WC predicts that the neutral Mg_{Ga} defect (site 2 of 2) in Mg3Ga2GeO8 in Cm (28-atom supercell, referenced to the pure elements) (remark: doubtful: it includes the strain energy of another functional's geometry) has a defect formation enthalpy ΔHf of 0.41 eV.
optB88-vdW gives the neutral V_{S} defect (2-fold site) in bismuth sulphide (Bi2S3) in P-1 (30-atom supercell, Bi-rich conditions) (remark: doubtful: it includes the strain energy of another functional's geometry) a defect formation enthalpy ΔHf of 0.91 eV.